First-principles data

Within SG4, MgHfZnCd (Amm2) is found to have a density of states within about 0.4 eV of the Fermi level of 0.399 states/eV per atom.
CoPd7B4 (Amm2) was studied in r2SCAN, where its density of states within about 0.4 eV of the Fermi level equals 0.400 states/eV per atom, its spin polarisation near the Fermi level equals -5.36 % and its largest spin moment on one atom equals 1.323 μB.
hexagonal Al6Ga2Mn (P-62m, No. 189) (P-62m ordered phase, 0% dissimilar pairs) was studied in HISS, where its density of states within about 0.4 eV of the Fermi level equals 0.242 states/eV per atom.
Within PBEsol, tetragonal La5ZnS8 (I-4, No. 82) is found to have a density of states within about 0.4 eV of the Fermi level of 0.262 states/eV per atom.